DFT results

At the r2SCAN molecular dynamics level, the recoil ejection of Br from the surface of initially clean asymmetric-dimer Si(100)-p(2×2) with Br added to a coverage of 5.1 × 10¹⁴ atoms/cm² (T = 0 K, cell area A = 1.18 nm², E$_{recoil}$ = 4.966 eV, outward and ⊥ surface, outermost Br bound to 1 surface Si, single trajectory) shows a potential energy gain after 16.03 fs of 0.80 eV, a potential energy gain after 34.46 fs of 1.82 eV, a potential energy gain after 52.82 fs of 2.69 eV, a potential energy gain after 80.64 fs of 3.50 eV, a potential energy gain after 112.44 fs of 3.75 eV and a potential energy gain after 152.18 fs of 3.88 eV.
At the r2SCAN molecular dynamics level, one impact of a neutral 25 eV Ar atom on β-Si3N4(0001) with 6.0 NH2 and 6.0 NH per nm², after 6.0 exchanges per nm² of NH2 for F (incident along the normal, on a line that passes 0.14 Å from H 0.7 Å above the top and 0.53 Å from N 0.2 Å below the top, slab at 0 K, depths below the host's highest atom, negative above it) (remark: the total energy wasn't well conserved; one trajectory, not a mean) shows a potential energy gain after 1.2 fs of -0.03 eV, a potential energy gain after 7.1 fs of 0.04 eV, a potential energy gain after 13 fs of 0.98 eV, a potential energy gain after 20 fs of 5.69 eV, a potential energy gain after 27.8 fs of 11.62 eV and a potential energy gain after 28.5 fs of 11.84 eV.
According to r2SCAN molecular dynamics, one impact of a neutral 15 eV Ar atom on monoclinic HfO$_2$(-111) after chlorination, with terminal and bridging Cl densities of 2.3 and 6.9 per nm² (normal incidence, aimed at a point 0.1 Å from the middle of the widest gap between the top atoms, trajectory passing 0.14 Å from O 0.6 Å below the top and 1.89 Å from Hf 0.1 Å below the top, slab at 0 K, depth measured down from the host's highest atom, negative above it) (remark: the total energy wasn't well conserved; one trajectory, not a mean) has a potential energy gain after 309.3 fs of 5.50 eV.